Calculated properties

Compound & Space group & Case & Theory & Result \\
\hline
hexagonal AuMn$_2$N & P6$_3$/mmc & gold-197 Mössbauer spectra & r2SCAN meta-GGA & QS(Au) -0.77 mm/s; electric field gradient V$_{zz}$ at Au -6.50 ×10²¹ V/m²; quadrupole asymmetry parameter for gold 0.88 \\
tetragonal AuIrTi$_2$ & P4/mmm & gold-197 Mössbauer spectra & r2SCAN meta-GGA & QS(Au) -0.27 mm/s; electric field gradient V$_{zz}$ at Au -2.55 ×10²¹ V/m²; quadrupole asymmetry parameter for gold 0.00 \\
AuSn2 & Pnnm & 197Au Mössbauer spectrum & r2SCAN meta-GGA & QS(Au) 1.67 mm/s; electric field gradient V$_{zz}$ at Au 14.8 ×10²¹ V/m²; quadrupole asymmetry parameter for gold 0.61 \\
Sc4Ir2Ga & R-3m & 193Ir Mössbauer spectrum & r2SCAN meta-GGA & QS(Ir) 0.49 mm/s; electric field gradient V$_{zz}$ at Ir 3.15 ×10²¹ V/m²; quadrupole asymmetry parameter for iridium 0.00 \\